crystal  symmetry  case  experiment  theory  remark  result
Hf2(CN2)N2  P-3m1  -  -  Boltzmann equation in r²SCAN  -  share of the lattice thermal conductivity that is tunnelling between modes at 300 K by the Boltzmann equation in r2SCAN 5.95 %; ratio of the best direction's lattice thermal conductivity to the worst's at 300 K by the Boltzmann equation in r2SCAN 1.28; lattice thermal conductivity in its worst direction at 300 K by the Boltzmann equation in r2SCAN 2.95 W/(m K); mean width of the phonons, as a share of their frequency, at 300 K by the Boltzmann equation in r2SCAN 3.68 %; mean lattice thermal conductivity at 300 K by the Boltzmann equation in r2SCAN 3.49 W/(m K); mean lattice thermal conductivity in r2SCAN at 300 K in grains of 20 nm 2.21 W/(m K)
FeCr2O4  I41/amd  -  FeCr2O4 (spinel, Fd-3m): saturation moment per atom 0.12 μB (4 K)  r²SCAN+U  -  net magnetic moment 0.29 μB per atom
CaB2C6  P6/mmm, #191  temperature: 300  -  r²SCAN+rVV10  without scattering by electrons; metallic, and in good metals electrons carry most of the heat; the lattice part leaves out scattering by electrons, so may be too high  lattice thermal conductivity in its best direction at 300 K by the Boltzmann equation in r2SCAN 104.12 W/(m K); mean lattice thermal conductivity with one isotope of each element at 300 K by the Boltzmann equation in r2SCAN 83.79 W/(m K); lattice thermal conductivity along a at 300 K by the Boltzmann equation in r2SCAN 104.12 W/(m K); lattice thermal conductivity along b at 300 K by the Boltzmann equation in r2SCAN 104.12 W/(m K); lattice thermal conductivity along c at 300 K by the Boltzmann equation in r2SCAN 18.94 W/(m K)
ZrSn2Se4  Pbam, #55  -  -  a photodiode's simulation (drift-diffusion, with HSE06's gap and carriers and r²SCAN+rVV10's spectrum)  -  photodiode bandwidth 6.57 GHz; bandwidth-efficiency product 5.55 GHz; saturation current density 3927.6 A/cm²
B3 beryllium telluride  -  -  -  G0W0 from r²SCAN  -  complexity factor of the holes by G0W0 2.2; hole mass by G0W0, in the lightest direction 0.36 mₑ; hole mass by G0W0, in the heaviest direction 0.36 mₑ; assured complexity factor of the holes by G0W0 2.2; assured density-of-states mass of the holes by G0W0 0.60 mₑ
Fe2Co3Ga  P-3m1, #164  -  -  DFT (r2SCAN)  -  width of the hyperbolic range of photon energy 0.00 eV; chroma C* 3; lightness L* 80; redness a* 1; yellowness b* 3; least plasma energy over polarisations 4.83 eV
LaLu3S6  P21/m, #11  -  -  DFT (r2SCAN)  -  theoretical band gap 1.31 eV
Mn5PdS8  F-43m  -  -  Boltzmann equation in r²SCAN  without scattering by electrons or spins; metallic, and in good metals electrons carry most of the heat; the lattice part leaves out scattering by electrons, so may be too high  ratio of the best direction's lattice thermal conductivity to the worst's at 300 K by the Boltzmann equation in r2SCAN 1.00; lattice thermal conductivity in its worst direction at 300 K by the Boltzmann equation in r2SCAN 4.35 W/(m K); mean lattice thermal conductivity in r2SCAN at 300 K 4.35 W/(m K)